Simulation summary

Within HSE06 at r²SCAN's lattice, the complex formed by Mg replacing B and C replacing B in zinc-blende BN (defect charge 0, Cs point symmetry) is found to have a shortest C–N bond length at the defect of 1.432 Å.

Within DFT (PBEsol), the complex formed by N replacing S and C replacing S in molybdenite (MoS2) (space group P63/mmc) (2H stacking, experimental cell dimensions, defect charge -1, trigonal C3v configuration) is found to have a bond length r(C–N) in the defect centre of 1.548 Å.

Within RPBE at r²SCAN's lattice, the complex formed by N replacing O and C replacing O in Hf1 O4 Zr1 (space group Pc) (polar orthorhombic, layer-by-layer Hf/Zr ordering on (001) planes, defect charge +3, occupying 4- and 3-coordinated O sites, C1 point symmetry) (remark: the structure may be metastable in r2SCAN) is found to have a bond length r(C–N) in the defect centre of 1.312 Å.

Within r²SCAN+rVV10, a C atom (bonded to N and 3 C; one of 2 alike) of intact adsorbed SiH2(NHtBu)2 on Ru(0001), with a full layer of H in fcc hollows (coverage 0.63 per nm²) (remark: at best metastable, as a reacted form is lower) is found to have a C-N bond distance of 1.48 Å, a d_C-C of 1.53 Å and a height relative to the topmost heavy atom of the surface before adsorption of 4.4 Å.